the Mo-Cu-Al compound Mo2CuAl9 (P312, #149) was studied in DFT (r2SCAN) (remark: doubtful), where its ρ(300 K) equals 234.2 μΩ-cm.

BaZn2SiGe (Imm2, #44) was studied in DFT (r2SCAN), where its ρ(300 K) equals 40.9 μΩ-cm.

Within DFT (r2SCAN), Ti2SnN (titanium tin nitride) (R3m, #160) is found to have a ρ(300 K) of 22.6 μΩ-cm.

EuGe2-type BaSi2 was studied in DFT (r2SCAN), where its ρ(300 K) equals 32.3 μΩ-cm.

Within DFT (PBEsol), the Ca-La-Pt compound CaLaPt4 (F-43m, #216) is found to have a ρ(300 K) of 34.0 μΩ-cm.

VMo (P4/nmm) (4 + 4 superlattice) was studied in DFT (r2SCAN), where its ρ(300 K) equals 13.3 μΩ-cm.

the Sc-Ti-Al compound ScTiAl6 (P4/mmm, #123) was studied in DFT (r2SCAN), where its ρ(300 K) equals 11.1 μΩ-cm.

Within DFT (r2SCAN), the Ca-Au-Al compound CaAuAl (P-62m, #189) (on the lattice of CaCuAl) is found to have a ρ(300 K) of 18.2 μΩ-cm.

Within DFT (r2SCAN), YTaGe (P4/nmm) is found to have a ρ(300 K) of 68.6 μΩ-cm.

SrAgCu2 (R-3m) was studied in DFT (PBEsol), where its ρ(300 K) equals 10.6 μΩ-cm.

Zr2AlN (zirconium aluminum nitride) (R3m, #160) (on the lattice of Zr2GaN) was studied in DFT (PBEsol), where its ρ(300 K) equals 23.4 μΩ-cm.

Within DFT (r2SCAN), Ti4C2GeZn (P-6m2, #187) is found to have a ρ(300 K) of 24.8 μΩ-cm.

the Ba-Ca-Ga compound BaCaGa (P4/nmm, #129) was studied in DFT (PBEsol) (remark: doubtful), where its ρ(300 K) equals 36.7 μΩ-cm.

Within DFT (PBEsol), the Ti-Ta-Sn compound Ti2TaSn (Fm-3m, #225) is found to have a ρ(300 K) of 37.2 μΩ-cm.

Within DFT (r2SCAN), La3GeTe2 (P-3m1, #164) is found to have a ρ(300 K) of 36.3 μΩ-cm.

Experimentally, unstrained IrO2 (rutile, P42/mnm) has a resistivity of 49 μΩ cm (300 K). Within DFT (PBEsol), IrO2 (iridium oxide) (P4_2/mnm, #136) (+3% uniaxial strain along [001], other dimensions held) is found to have a ρ(300 K) of 8.6 μΩ-cm.